{"formula": "In-Sn compound InSn", "sg": "P4/mmm, no. 123", "case": "under uniaxial strain of -2% in the [100] direction", "xc": "HSE06", "remark": "doubtful: the k-mesh, or the interpolation on it, may be too coarse", "E_strain [meV/atom]": 3.848, "applied uniaxial stress (σ > 0 for tension) [GPa]": -2.446}